Calculated properties

magnesium oxide, interstitial hydrogen atom, in its lowest form at each charge | r²SCAN (remark: not checked against measurements) | isotropic principal value of the elastic dipole (positive if it expands the crystal) (charge -1, Fermi level at the valence band top): 11.6 eV
α-cristobalite SiO2(101) with 4.9 single Si-OH groups per nm², reaction O-HfCl3* + NH3 → O-HfCl2(NH2)* + HCl (co-reactant's ligand exchange; following O-H* + HfCl4 → O-HfCl3* + HCl; the grafted Hf is bonded to one O and one OH of the surface), 1.63 nm² cell | r2SCAN+rVV10 (remark: the saddle may be that of another motion) | zero-point correction to the activation barrier (from the adsorbed state): -0.20 eV | zero-point correction to the transition-state energy (relative to the separated reactants): -0.07 eV
corundum (alumina), aluminum interstitial, charge -1, atom: O with 4 Al at 1.82 to 2.33 Å, 3.3 Å from the defect | HSE06 ΔSCF on r2SCAN geometries (remark: such values missed their lab check) | core-level O 1s binding-energy shift (relative to the perfect crystal): -1.02 eV
an isolated pair of neutral He and Sc atoms, lowest electronic state found, relative to the separate atoms | scalar-relativistic PBE0 (remark: not checked against measurements) | interaction energy (2 Å apart): 0.546 eV | interaction energy (2.2 Å apart): 0.401 eV | interaction energy (2.4 Å apart): 0.297 eV | interaction energy (2.6 Å apart): 0.214 eV | interaction energy (2.8 Å apart): 0.149 eV | interaction energy (3 Å apart): 0.099 eV
rock-salt YSb in Fm-3m | PBEsol + Boltzmann transport with electron-phonon scattering (remark: the same calculation in r2SCAN missed its lab check; without dispersion, so weakly bound layers or chains may lie too far apart) | phonon-limited resistivity at 295 K: 18.0 μΩ cm | electron mean free path at 295 K, as ρλ over the phonon-limited resistivity: 27.6 nm
Ga2SrH2 in P-3m1, #164, r2SCAN structure | r2SCAN + Boltzmann transport with a constant mean free path (remark: not checked against measurements; its Fermi surface is small, so slight doping could change this greatly) | transverse orbital magnetoresistance Δρ/ρ (averaged over three axes, with field times mean free path at 100 T nm): 3.3 % | transverse orbital magnetoresistance Δρ/ρ (averaged over three axes, with field times mean free path at 1000 T nm): 170 % | longitudinal orbital magnetoresistance Δρ/ρ (averaged over three axes, with field times mean free path at 100 T nm): 0.91 % | longitudinal orbital magnetoresistance Δρ/ρ (averaged over three axes, with field times mean free path at 1000 T nm): 24 %
gaseous Rh(allyl)(CO)2 | ωB97M-V//PBE0-D3(BJ) | ground-state spin multiplicity: 1
gas-phase dissociative ionization e⁻ + SiMeI3 → SiMeI2 + I⁺ + 2 e⁻ | B2GP-PLYP-D3(BJ)//ωB97X-D3(BJ) (remark: not checked against measurements) | thermochemical threshold energy at 0 K: 13.31 eV